Calculated properties

bilayer of GaSe-type Ga2SeTe (Te-Ga-Ga-Se from the bottom) on SnSe2 sliding from AbC AbbA to AbC BccB stacking, stacking order: bottom → top, anions: uppercase, in-plane lattices: strained to match; optB86b-vdW (remark: not checked against measurements; rough, as the gap is nearly or fully closed; sensitive to the choice of valence shells); interlayer binding energy (in AbC AbbA stacking): 20.96 meV/Å²; energy barrier to sliding out of AbC AbbA stacking: 24.81 meV per unit cell; area-normalised sliding barrier out of AbC AbbA stacking: 1.900 meV/Å²; ΔE_slide out of AbC BccB stacking: 16.89 meV per unit cell; peak interlayer shear stress (out of AbC AbbA stacking): 403 MPa
a-In-Zn-O (cation ratio In:Zn = 1:5), O atom (bonded to 4 Zn; 2.65 Å from the defect) at an O vacancy holding two H (charge 0; as two H on metals; the missing O was bonded to 4 Zn; nearest metals Zn at 1.9 Å, Zn at 1.9 Å, Zn at 2.3 Å, Zn at 2.4 Å and Zn at 3.1 Å); r2SCAN meta-GGA (remark: such values missed their lab check; a learned potential made the glass); C_Q (e²qQ/h) of ¹⁷O: 2.03 MHz; electric field gradient asymmetry parameter: 0.70
wurtzite gallium nitride (space group #186), sulfur-lithium pair (S_N–Li_Ga), overall spin moment 2 μB when the defect charge is +1, 1 μB when it is 0; HSE06 hybrid DFT; transition level ε(+1/0) measured from the VBM: 0.35 eV; transition level ε(+1/0) measured down from the CBM: 2.86 eV
the reaction SiCH3* → CH3* + Si* on Ni/Si-terminated NiSi(010) (axes b < a < c); r²SCAN+rVV10//rev-vdW-DF2 (remark: not checked against measurements); ΔE_rxn (species adsorbed separately): -0.09 eV